Calculated properties

- HfZrSn2O8 (#6): SevenNet-l3i5 (machine-learned potential) atomic volume 12 Å³ per atom
- Cd3Pb3Se2Te4 (#8): MACE-MPA-0 (machine-learned potential) lowest zone-center optical phonon frequency (negative if imaginary) 20.31 cm⁻¹
- HfNb4CN4 (#160): PBEsol average DOS within approximately ±0.2 eV of the Fermi level 0.400 states/eV per atom
- Y2Cr2C3 (#12), (001) plane strained biaxially by -2%: PBEsol atomic volume 13 Å³ per atom
- PdAuSi4 (#123): PBEsol average DOS within approximately ±0.2 eV of the Fermi level 0.480 states/eV per atom
- Cu2CdSnS3Se (#9): v2-sregTM average DOS within approximately ±0.4 eV of the Fermi level 0.321 states/eV per atom
- Sc2S2Se (#71): PBEsol formation energy per atom -1.9 eV atom⁻¹
- C2H4P4 (#9): r²SCAN+D3(BJ)-ATM orientationally averaged effective hole mass (harmonic average) 1.185 m₀
- VPtS4 (#10), at the lattice parameters of NbPtS4: rev-vdW-DF2 average DOS within approximately ±0.2 eV of the Fermi level 0.440 states/eV per atom, spin polarization around the Fermi energy 84.27 %, maximum spin magnetic moment on a single atom 1.098 μB
- Mg2La2Sb2P (#139): HSE06 atomic volume 28 Å³ per atom
- MgCdC2N4 (#166), at the lattice parameters of MgZnC2N4: mBEEF me* 0.88 m₀
- TlAgCdS2 (#13), at the lattice parameters of KAgCdS2: r2SCAN nearest-neighbor distance averaged over all atoms 2.578 angstrom, avg. NN distance at the Tl site (6 neighbors) 3.350 angstrom
- Zr3Sb (#82): r2SCAN average DOS within approximately ±0.4 eV of the Fermi level 0.761 states/eV per atom
- RbSbV2O6 (I-42m): LDA net magnetization 0.1 μB/atom
- HgBrI (#36), under an applied pressure of 2 GPa: HSE06+D3 atomic volume 33 Å³ per atom
- LiAgC2 (#187): HSE12 me* 0.35 m₀